DFT results

At the GW (G0W0@r²SCAN) level, Cl substituting for S (site 6 of 7) in Ag4CdGe2S7 in Cc (1 in 14) shows a computed widest band gap in the vicinity of the Fermi level of 0.915 eV and a computed highest occupied to lowest unoccupied eigenvalue gap of 0.915 eV.
At the hybrid DFT (HSE06) level, Bi substituting for Si (site 2 of 5) in CaSi2O5 in P-1 (1 in 8) shows a computed widest band gap in the vicinity of the Fermi level of 4.479 eV, a computed highest occupied to lowest unoccupied eigenvalue gap of 1.082 eV, a total spin moment per cell of 1 μB and a maximum site-projected spin moment of 0.176 μB.
According to hybrid DFT (HSE06), Ga2In3PAs4 in Cm, No. 8 has a computed widest band gap in the vicinity of the Fermi level of 0.818 eV and a computed highest occupied to lowest unoccupied eigenvalue gap of 0.818 eV.
At the DD-r²SCANH+SOC level, a substitutional S impurity at the Se site (S_Se) (site 1 of 3) in ordered Cd0.75Hg0.25Se in Pmn21, No. 31 (1 in 16) shows a computed widest band gap in the vicinity of the Fermi level of 1.260 eV and a computed highest occupied to lowest unoccupied eigenvalue gap of 1.260 eV.
At the hybrid DFT (HSE06) level, a substitutional Sb impurity at the Se site (Sb_Se) in HfSeH2 in R3m, No. 160 (1 in 16) shows a computed widest band gap in the vicinity of the Fermi level of 0.902 eV and a computed highest occupied to lowest unoccupied eigenvalue gap of 0.000 eV.
According to r²SCAN+rVV10, Al5In2As7 in R3m, No. 160 has a computed widest band gap in the vicinity of the Fermi level of 1.394 eV and a computed highest occupied to lowest unoccupied eigenvalue gap of 1.394 eV.
According to hybrid DFT (HSE06), Al6Ge5 in R-3c, No. 167 has a computed widest band gap in the vicinity of the Fermi level of 0.971 eV and a computed highest occupied to lowest unoccupied eigenvalue gap of 0.971 eV.
According to r²SCAN0, AlGa3N3P in Pm, No. 6 has a computed widest band gap in the vicinity of the Fermi level of 1.673 eV and a computed highest occupied to lowest unoccupied eigenvalue gap of 1.673 eV.